{"formula": "Zn4Cd3MgO8", "sg": "Cm, #8", "case": "neutral vacancy on the Zn sublattice (V_Zn) (site 1 of 3), 32-atom supercell, referenced to the pure elements", "xc": "PET-OMat-S+D3(BJ) (machine-learned potential)", "energy of formation [eV]": 5.60}
{"formula": "ZrSeTe", "case": "Y on the Zr site (Y_Zr) in a sheet, 25% Y-doped", "xc": "PBE+SOC", "work function φ [eV]": 5.35}
{"formula": "SnHfO4 (0 1 0)", "sg": "P2_1/m, #11", "case": "t_film = 3.5 Å", "xc": "PET-OMAD-S+D3(BJ) (machine-learned potential)", "surface energy σ [J m-2]": 1.38}
{"formula": "ordered ZnSe0.5Te0.5", "sg": "P3m1, #156", "xc": "SevenNet-0 (machine-learned potential)", "wavenumber of the lowest-lying optical phonon at the Brillouin zone centre (negative if imaginary) [cm-1]": 44.07}